RPBE//r²SCAN+rVV10 predicts that the reaction MoF6 → MoF5* + F* on bare cubic TaN(100), distorted (A = 1.54 nm² per cell) (remark: r2SCAN+rVV10 missed its lab check on barriers; a lower path may exist; a structure isn't fully relaxed; its electronic state is in doubt; the ideal slab's distortion is peculiar to this cell) has an activation barrier (from the adsorbed state) of 0.16 eV and a transition-state energy (relative to the separated reactants) of -3.04 eV.
HSE06 + Boltzmann transport with a constant mean free path gives GaLaZn [P63/mmc, hexagonal] (after r2SCAN structural relaxation) (remark: the same calculation in r2SCAN missed its lab check; the mean Hall coefficient's sign depends on the scattering that is assumed) an apparent carrier density from the size of the mean Hall coefficient at 295 K of 3.60 ×10²² cm⁻³ and a Hall mobility at 295 K per nm of mean free path of 0.541 cm²/(V s).
LC-ωPBE-D3(BJ)/SMD//B3LYP-D4 predicts that the cleavage of the Si-O bond in the hydrogen silsesquioxane model cluster SiH2(OH)-OSiH3 by aqueous HF (1 M etchant, 3 more waters treated explicitly, associative channel) (remark: this method missed its lab check; the change with temperature is unreliable) has a log10 of the Eyring rate per bond in s⁻¹ (80 °C, 1 mol/L of etchant) of 4.5.
HSE06 ΔSCF on r²SCAN geometries predicts that an O atom (neighbours Ga at 1.92 Å (which has 4 O), Ga at 1.98 Å (4 O), Zn at 2.06 Å (4 O), Zn at 2.09 Å (4 O); 1.46 Å from the defect) at an O vacancy (charge +2; the missing O was bonded to 1 In, 1 Ga and 2 Zn; nearest metals Zn at 1.7 Å, Zn at 2.1 Å, Ga at 2.3 Å, In at 2.7 Å and Zn at 3.1 Å) in amorphous In-Ga-Zn oxide (In:Ga:Zn = 1:1:4) (remark: not checked against measurements; a learned potential made the glass; without the cell's charged background, about 0.2 eV higher per unit of positive charge) has a core-level O 1s binding-energy shift (relative to its element's mean in the defect-free film) of 1.33 eV.
r²SCAN+rVV10//rev-vdW-DF2 predicts that loss of one Cl atom from adsorbed SiClCH2CHCH2 to the surface, forming SiCH2CHCH2* and Cl*, on Si-terminated NiSi2(111) (remark: the same calculation in rev-vdW-DF2 missed its lab check) has an activation barrier from the adsorbed reactant of 0.69 eV.
r²SCAN+rVV10 predicts that baddeleyite-type TiO2 with 3 Hf for Ti in 8 formula units (one quasirandom arrangement, vanishing stress tensor, sp. gr. P1) (remark: not checked against measurements; the baddeleyite-type cell's phonons weren't tested) has a shortest lattice constant of 4.918 Å, a middle lattice constant of 4.981 Å, a longest lattice constant of 5.144 Å, a volume per formula unit of 31.07 Å³ and a largest displacement from an ideal site of 0.14 Å.
DD-RSH-CAM predicts that interstitial O in CaF2 [Fm-3m] (remark: a lower state may be missing; the guest may have taken a host atom's site; the host's gap may be too wide; this method missed its lab check) has a transition level above valence band (0/-1) of 6.96 eV, a transition level below conduction band (0/-1) of 6.39 eV, a transition level above valence band (-1/-2) of 8.12 eV and a transition level below conduction band (-1/-2) of 5.22 eV.
HSE06 ΔSCF on r²SCAN+rVV10 geometries predicts that a C atom (in C3H7Cl2HfO; bonded to H, O and 2 C) of the adsorbed product of the step O-HfCl3* + iPrOH → O-HfCl2(OiPr)* + HCl (earlier: HfCl4 binds at O-H and loses Cl as HCl) on α-cristobalite SiO2(101) with 4.9 single silanols per nm² (coverage 0.61 per nm²) (remark: not checked against measurements; the product may have lower forms) has a core-level C 1s binding-energy shift (relative to C bonded to H, O and 2 C in gaseous iPrOH) of -0.30 eV.